DFT results

| crystal | space group | system | functional | remark | result |
|---|---|---|---|---|---|
| MnAl2Ge | - | thin film exposing the (001) face, thickness ≈ 8 Å, indices referred to the ordered cell, Ga substituted for the outermost Al | HSE06 | doubtful | vacuum work function 4.15 eV |
| CuPtBiS3(001) surface | P2_12_12_1, #19 | film 6.2 angstroms in thickness | HISS | doubtful: it includes the strain energy of another functional's geometry | surface energy per unit area 0.28 J m-2 |
| AuCuInSn3 | P3m1, #156 | neutral missing gold atom (next to 1 Au, 1 Cu and 6 Sn), vs. pure elements, 36 atoms/cell | vdW-DF-cx | doubtful: it includes the strain energy of another functional's geometry | energy of formation 0.76 eV |
| MgPb3S2SeTe | I4mm, #107 | - | r²SCAN | - | calculated density 6.752 g/cc; avg. NN distance rNN 2.778 Å; lattice parameter a 6.005 Å; unit cell dimension c 25.00 Å; average bond length from Pb to its 6 closest atoms 3.081 Å; average bond length from Mg to its 6 closest atoms 3.004 Å |
| Pd5Sn | C2/m, #12 | platinum on the palladium site (site 3 of 3), site fraction 1/30 | HSE06 | - | electronic DOS in a window of about ±0.4 eV centered on the Fermi energy 0.456 states/eV per atom |
| La2Zn4SnGe3 | P-4m2, #115 | neutral missing zinc atom (site 3 of 3), supercell size: 30 atoms | HSE12s | - | electronic DOS in a window of about ±0.4 eV centered on the Fermi energy 0.226 states/eV per atom |
| Nb4Cu8Al3Ga | I4/mmm, #139 | - | PBEsol | - | cell volume per atom 13.7 Å^3/atom |
| Ta4MoVC6(100) surface | C2/m, #12 | film 9.3 angstroms in thickness | PET-OMAD-S (machine-learned potential) | - | surface energy per unit area 3.34 J m-2 |
| NaSnF2Br(001) surface | P2_1/m, #11 | film 7.7 angstroms in thickness | HSE06 | doubtful: it includes the strain energy of another functional's geometry | surface energy per unit area 0.17 J m-2 |
| H2MnPCO6 | C2/m, #12 | silicon on the phosphorus site, site fraction 1/4 | PBEsol | - | net magnetic moment of the simulation cell (spin only) 19 Bohr magnetons; maximum atom-resolved spin moment 4.148 Bohr magnetons |
| thortveitite-type manganese(II) pyroarsenate(110) surface | - | film 15.7 angstroms in thickness | HSE06 | not the ground state | avg. NN distance rNN 1.756 Å; slab thickness between the outermost nuclei 14.86 Å; minimum nearest-neighbour distance 1.661 Å |
| In3Ga3Al2Sb8 | Cm, #8 | neutral interstitial fluorine, supercell size: 48 atoms | r²SCAN | - | largest host-atom relaxation distance 0.304 Å |